Simulation summary

CuGaGe(110) slab in F-43m, 10.2-Å-thick slab by r2SCAN -> mean NN distance 2.482 Å, height difference between the highest and lowest nuclei in the film 8.309 Å, shortest interatomic contact 2.430 Å
Np2TaRh9 in P-3m1 by PBEsol -> magnetization M 0.23 Bohr magnetons per atom
VPd6Cu5(010) slab in Cmmm, 11.7-Å-thick slab by r2SCAN -> vacuum work function 4.64 eV
HgSnS in P21/m, (010) surface, 6.0 Å film by HSE06 (remark: doubtful) -> E_vac − E_CBM 3.84 eV
scheelite-type ZrSiO4, Sn_Si, substituted fraction x = 1/4 by HSE06 -> length of lattice vector a 4.837 Å, cell parameter along the c axis 10.50 Å, mean dopant-site bond length (CN = 4) 1.928 Å, volume change per atom 4.704 %
L12 MnNi3 in Pm-3m, Zn substituting for Mn, 1 in 8 by r2SCAN -> average DOS within approximately ±0.4 eV of the Fermi level 0.688 states/eV per atom, spin polarization ratio near the Fermi energy -29.30 %, net μ_spin per cell 39.56 μB, maximum spin magnetic moment on a single atom 3.624 μB
Mg4ZnCd3S8 in P1 by HSE06 -> E_f -1.17 eV per atom
Ga2Al10As3P5Sb4 in Cm by PET-MAD-S 1.6 (machine-learned potential) -> E_f -0.44 eV per atom
LaSmN2 in P4/mmm by r2SCAN -> spin polarization ratio near the Fermi energy 88.46 %, maximum spin magnetic moment on a single atom 4.948 μB
Ti3Ru in P4/mmm, Ta_Ti (14-fold site), substituted fraction x = 1/24 by r2SCAN+SOC -> average DOS within approximately ±0.4 eV of the Fermi level 1.078 states/eV per atom
InGa5Al2N8 in C222, O_N (next to 1 Al, 2 Ga and 1 In), substituted fraction x = 1/16 by r2SCAN -> length of lattice vector a 9.069 Å, unit-cell parameter b 9.087 Å, cell parameter along the c axis 4.545 Å, mean dopant-site bond length (CN = 4) 2.038 Å, volume change per atom 0.943 %
NbRu2Fe in P4/mmm, (110) surface, 11.0 Å film by PBEsol -> average DOS within approximately ±0.2 eV of the Fermi level 0.913 states/eV per atom, spin polarization ratio near the Fermi energy -6.02 %, maximum spin magnetic moment on a single atom 3.072 μB